First-principles data

## AlN, Hf_Al-Zr_Al, charge -1, spin 1/2, about Cs symmetry, nucleus: Zr with 5 N at 2.11 to 2.67 Å, part of the defect and with the most spin
HSE06 results
remark: hardly checked against measurements for such a metal; much of the isotropic part may be the PAW potential's error; the isotropic part is numerically unsure by about 3 MHz; the orbital term is left out, and may be large; the isotropic part lacks core polarization
⁹¹Zr Fermi contact term A_iso: -0.09 MHz

## monoclinic ZrO2 (P21/c), Al on Zr's site next to N on O's site, charge -1, spin 1/2, on the O site with 3 Zr at a mean 2.09 Å, about C1 symmetry, nucleus: Zr with 6 O at 2.04 to 2.29 Å and 1 N at 2.20 Å, 2.2 Å from the atom with the most spin
DD-PBE0 on HSE06 geometries results
remark: this charge is never the stable one; the isotropic part is numerically unsure by about 3 MHz; the isotropic part lacks core polarization
⁹¹Zr Fermi contact term A_iso: 16.2 MHz

## alpha-Al₂O₃, Ge_Al-Zr_Al, charge -1, spin 1/2, about C3 symmetry, nucleus: Zr with 6 O at 2.01 to 2.18 Å, part of the defect, 2.68 Å from the atom with the most spin
DD-PBE0 on HSE06 geometries results
remark: the isotropic part is numerically unsure by about 3 MHz; the isotropic part lacks core polarization
⁹¹Zr Fermi contact term A_iso: -24.9 MHz

## ordered Hf₀.₅Zr₀.₅O₂ (Pc), Ga_Hf-Ti_Hf, polar orthorhombic phase, Hf and Zr in alternate (001) planes, charge 0, spin 1/2, about C1 symmetry, nucleus: Zr with 7 O at 2.03 to 2.25 Å, 2.18 Å from the atom with the most spin
DD-PBE0 on HSE06 geometries results
remark: hardly checked against measurements for such a metal; a lower, rearranged state exists; the isotropic part is numerically unsure by about 3 MHz; the isotropic part lacks core polarization
⁹¹Zr Fermi contact term A_iso: 5.09 MHz

## alpha-quartz SiO₂ (P3₂21), C_Si-Zr_Si, charge -1, spin 1/2, about C1 symmetry, nucleus: Zr with 5 O at 1.94 to 2.13 Å, part of the defect, 3.04 Å from the atom with the most spin
DD-PBE0 on HSE06 geometries results
remark: a lower, rearranged state exists; the isotropic part is numerically unsure by about 3 MHz; the isotropic part lacks core polarization
⁹¹Zr Fermi contact term A_iso: -30.4 MHz

## ZrSiO₄ (I4₁/amd), V_Zr center, charge -1, spin 1/2, about C1 symmetry, nucleus: Zr with 8 O at 2.11 to 2.29 Å, 4.22 Å from the atom with the most spin
DD-PBE0 on HSE06 geometries results
remark: this charge is never the stable one; the state is in doubt; the isotropic part is numerically unsure by about 3 MHz; the isotropic part lacks core polarization
⁹¹Zr Fermi contact term A_iso: 0.77 MHz

## β-Ga2O3 (C2/m), Zr on Ga's site next to interstitial O, charge 0, spin 1/2, on the Ga site with 6 O at a mean 2.00 Å, about C1 symmetry, nucleus: Zr with 7 O at 2.05 to 2.24 Å, part of the defect, 2.08 Å from the atom with the most spin
DD-PBE0 on HSE06 geometries results
remark: this charge is never the stable one; the isotropic part is numerically unsure by about 3 MHz; the isotropic part lacks core polarization
⁹¹Zr Fermi contact term A_iso: 16.2 MHz

## monoclinic HfO₂, La_Hf-Zr_Hf, charge 0, spin 1/2, about C1 symmetry, nucleus: Zr with 7 O at 1.97 to 2.27 Å, part of the defect, 3.89 Å from the atom with the most spin
r2SCAN on HSE06 geometries results
remark: the isotropic part is numerically unsure by about 3 MHz; the isotropic part lacks core polarization; in a test radical the isotropic part was over 25% off the all-electron value
⁹¹Zr Fermi contact term A_iso: 0.19 MHz